First-principles data

1. Si2Se3 (space group P-31m), on the lattice of Si2Te3: LAK 589 nm reflectivity 28.50 %, RI at 589 nm 3.187, extinction coefficient k at 589 nm 0.546, RI at 193 nm 1.920, extinction coefficient k at 193 nm 1.940